[HSE06 ΔSCF on r2SCAN+rVV10 geometries] clean Ge(100)-p(2×2) with buckled dimers, C atom (in C6H18N3Sn; bonded to 3 H and N; one of 6 alike) of the adsorbed product of the step Sn(NMe2)4 → Sn(NMe2)3* + NMe2*, coverage 0.78 per nm² (remark: not checked against measurements; the product may have lower forms): ΔE_B(C 1s) vs. gas-phase Sn[N(CH3)2]4 (C bonded to 3 H and N) = -0.16 eV
[r2SCAN+rVV10] pyridine adsorbed on α-cristobalite SiO2(101) with 4.9 NH2 per nm², coverage 0.61 per nm², intact (remark: the surface is metastable, as it has a lower form): energy cost of deforming the surface to its adsorbed geometry = 0.02 eV, molecular deformation energy on adsorption = 0.00 eV, adsorbate-slab interaction energy, excluding deformation energies = -0.56 eV, non-local van der Waals contribution to the adsorption energy = -0.23 eV
[HSE06 on r2SCAN geometries] amorphous In-Ga-Zn oxide (In:Ga:Zn = 1:3:2), Zn atom (neighbours O at 1.92, 1.97, 2.00 and 2.20 Å; nearest metal Ga at 2.89 Å; 2.12 Å from the defect) at an O vacancy (charge +2; the missing O was bonded to 2 Ga and 1 Zn; nearest metals Ga at 1.9 Å, Zn at 2.1 Å, Ga at 2.6 Å, Ga at 3.2 Å and Zn at 3.3 Å) (remark: such values missed their lab check; a learned potential made the glass): C_Q(⁶⁷Zn) = 56.5 MHz, asymmetry parameter η of the electric field gradient tensor = 0.29
[hybrid DFT (HSE06)] InGaZnO4 [P2/m], Li on Zn's site next to Sn on Ga's site, Ga and Zn ordered in rows, charge +1, spin 1/2, about C1 symmetry, nucleus: Ga with 5 O at 1.85 to 2.12 Å, 1.97 Å from the atom with the most spin: ⁶⁹Ga quadrupolar coupling constant C_Q = 22.7 MHz, η_Q = 0.57, Voronoi spin population of the atom = -0.010 electrons, s-projected spin magnetization within the atom's PAW sphere = -0.004 electrons, integrated p spin density inside the atomic PAW sphere = -0.009 electrons, N_d↑ − N_d↓ in the atom's PAW sphere = -0.001 electrons